First-principles data

the gas-phase dissociative electron attachment e⁻ + Zn(allyl)2 → Zn(allyl) + allyl⁻ by B2GP-PLYP-D3(BJ)//ωB97X-D3(BJ) (remark: not checked against measurements) => reaction threshold energy from thermochemistry at 0 K 1.86 eV
process VOCl2(g) + e⁻ → VCl2(g) + O⁺(g) + 2e⁻ by r2SCAN-D4//ωB97X-D3(BJ) (remark: not checked against measurements) => reaction threshold energy from thermochemistry at 0 K 19.93 eV
the gas-phase dissociative electron attachment e⁻ + GeHBr2 → GeHBr⁻ + Br by B2GP-PLYP-D3(BJ)//ωB97X-D3(BJ) (remark: not checked against measurements) => reaction threshold energy from thermochemistry at 0 K 0.69 eV
Fe(CO)3(OH2)⁺ + CO + 2e⁻ channel in electron ionization of gas-phase Fe(CO)4(OH2) by B2GP-PLYP-D3(BJ)//ωB97X-D3(BJ) (remark: not checked against measurements; the double hybrid and the other functionals disagree; a ground state's spin is unsure) => reaction threshold energy from thermochemistry at 0 K 9.15 eV